Simulation summary

(10-11)-oriented TaTi2O2N surface (P3121) by r2SCAN meta-GGA → electron work function 3.71 eV
NaCrAs (P4/nmm), (001) surface by r2SCAN+rVV10 → electron work function 2.43 eV
(11-3)-oriented Ga4Mn3 surface (C2/m) by r2SCAN meta-GGA → electron work function 4.47 eV
(131)-oriented Cu2SrSi surface (Cmcm) by r2SCAN meta-GGA → electron work function 3.39 eV
(112)-oriented W3Si4 surface (I4/mmm) by r2SCAN meta-GGA → electron work function 4.24 eV
(010)-oriented HfMgAs2 surface (Pnnm) by r2SCAN meta-GGA → electron work function 5.02 eV
TiTaB3 (Cmcm), (101) surface by r2SCAN meta-GGA → electron work function 4.26 eV
(112)-oriented CoTh2Ge2 surface (C2/m) by r2SCAN meta-GGA → electron work function 3.67 eV
(10-11)-oriented ordered Zr0.5Ti0.5N surface (P63/mmc) by r2SCAN meta-GGA → electron work function 2.99 eV
(010)-oriented Ni23Ge6Se4 surface (C222), without spin polarization by r2SCAN meta-GGA → electron work function 4.51 eV
(112)-oriented ε-ZrH2 surface (I4/mmm) by r2SCAN meta-GGA → electron work function 3.38 eV
(105)-oriented ordered Ta0.2Nb0.8C surface (Immm) by r2SCAN meta-GGA → electron work function 3.61 eV
(20-1)-oriented Ti4N5 surface (P-1) by r2SCAN meta-GGA → electron work function 3.99 eV
WMo2C2O2 (R-3m), (10-14) surface by r2SCAN meta-GGA → electron work function 5.37 eV
(130)-oriented AlRuFe2Sc2 surface (Cmcm) by r2SCAN meta-GGA → electron work function 3.62 eV
(110)-oriented ThSr4O4N surface (I4/mmm) by r2SCAN+rVV10 → electron work function 2.89 eV
(0001)-oriented Nb4N5 surface (P-6m2) by r2SCAN meta-GGA → electron work function 6.41 eV
(113)-oriented Pt11Mg5Ge2 surface (P4/mmm) by r2SCAN meta-GGA → electron work function 4.64 eV
(111)-oriented L12 AlFe3 surface (Pm-3m) by r2SCAN meta-GGA → electron work function 4.77 eV
(10-10)-oriented La2Si surface (P-62m) by r2SCAN meta-GGA → electron work function 2.68 eV
(001)-oriented SnNi3 surface (Pmmn), without spin polarization by r2SCAN meta-GGA → electron work function 4.70 eV
(110)-oriented CoFeAs surface (F-43m) by r2SCAN meta-GGA → electron work function 4.46 eV
(111)-oriented InAuPd2 surface (I4/mmm) by r2SCAN meta-GGA → electron work function 4.48 eV
(001)-oriented Pt2ReTa4 surface (I4/mmm) by r2SCAN meta-GGA → electron work function 5.13 eV